DFT results

- halite-structured Al₀.₇₅Sc₀.₂₅N with a cation-site Ca occupancy of 2.08% and an anion-site O occupancy of 2.08%, stress-free, one quasi-random Al35Sc12CaN47O cell: r2SCAN+rVV10 N effective coordination number 5.8, average bond distance of N to its bonded neighbors 2.080 angstrom, O effective coordination number 5.1, average bond distance of O to its bonded neighbors 2.119 angstrom
- AlN:Zn,Hf (16.7 and 16.7 cat%, respectively), layered hexagonal structure with the layers fixed flat, clamped to the wurtzite phase's (0001) plane at -3% biaxial strain, one quasi-random Al32Zn8Hf8N48 cell: r2SCAN+rVV10 N effective coordination number 3.2, average bond distance of N to its bonded neighbors 1.836 angstrom
- AlN:Mg,Si (16.7 and 16.7 cat%, respectively), layered hexagonal structure with the layers fixed flat, clamped to the wurtzite phase's (0001) plane at 0% biaxial strain, one quasi-random Al32Mg8Si8N48 cell: r2SCAN+rVV10 N effective coordination number 3.4, average bond distance of N to its bonded neighbors 1.813 angstrom
- layered hexagonal (held flat) GaN with Li on 2.08% of the cation sites and Si on 4.17% of the cation sites, stress-free, one quasi-random Ga45Si2LiN48 cell: r2SCAN+rVV10 N effective coordination number 3.5, average bond distance of N to its bonded neighbors 1.929 angstrom
- rock salt GaN with Zn on 12.5% of the cation sites and Ge on 12.5% of the cation sites, stress-free, one quasi-random Ga36Zn6Ge6N48 cell: r2SCAN+rVV10 N effective coordination number 5.8, average bond distance of N to its bonded neighbors 2.101 angstrom
- layered hexagonal (held flat) AlN with Mg on 8.33% of the cation sites and Si on 8.33% of the cation sites, clamped to the wurtzite phase's (0001) plane at +3% biaxial strain, one quasi-random Al40Mg4Si4N48 cell: r2SCAN+rVV10 N effective coordination number 4.1, average bond distance of N to its bonded neighbors 1.890 angstrom
- NaCl-type AlN with 16.7% Li and 16.7% P substitution on the cation sublattice, stress-free, one quasi-random Al32Li8P8N48 cell: r2SCAN+rVV10 N effective coordination number 4.5, average bond distance of N to its bonded neighbors 1.923 angstrom
- Sr/Hf co-substituted wurtzite GaN with cation-site fractions of 8.33% Sr and 8.33% Hf, stress-free, one quasi-random Ga40Sr4Hf4N48 cell: r2SCAN+rVV10 N effective coordination number 3.7, average bond distance of N to its bonded neighbors 1.968 angstrom
- halite-structured Al₀.₇₅Sc₀.₂₅N with a cation-site Hf occupancy of 2.08% and an anion-site C occupancy of 2.08%, stress-free, one quasi-random Al35Sc12HfCN47 cell: r2SCAN+rVV10 N effective coordination number 5.8, average bond distance of N to its bonded neighbors 2.082 angstrom, C effective coordination number 5.8, average bond distance of C to its bonded neighbors 2.104 angstrom
- AlN:Mg,Ti (8.33 and 8.33 cat%, respectively), layered hexagonal structure with the layers fixed flat, clamped to the wurtzite phase's (0001) plane at +3% biaxial strain, one quasi-random Al40Mg4Ti4N48 cell: r2SCAN+rVV10 N effective coordination number 4.3, average bond distance of N to its bonded neighbors 1.917 angstrom
- Sr/Si co-substituted wurtzite GaN with cation-site fractions of 25% Sr and 25% Si, stress-free, one quasi-random Ga24Sr12Si12N48 cell: r2SCAN+rVV10 N effective coordination number 2.7, average bond distance of N to its bonded neighbors 1.860 angstrom